According to RPBE, the delafossite copper(I) chromite(01-12) surface (remark: on (01−12), nearest to Cr) has an E_ads(dissociated CO2, adjacent fragments, RPBE) of 1.40 eV.
According to RPBE, the LaPd6Sn(114) surface [#123] (remark: on (114), nearest to La and Pd) has an E_ads(dissociated CO2, adjacent fragments, RPBE) of 0.10 eV.
According to RPBE, the Sc2ZrS4(100) surface [#139] (remark: on (100), C next to Sc, O to Zr) has an E_ads(dissociated CO2, adjacent fragments, RPBE) of -0.78 eV.
According to RPBE, the (201) surface of Pd4PtIn2Al [Pbam] (remark: on (201), C next to Pd, O to Al and In) has an E_ads(dissociated CO2, adjacent fragments, RPBE) of 0.54 eV.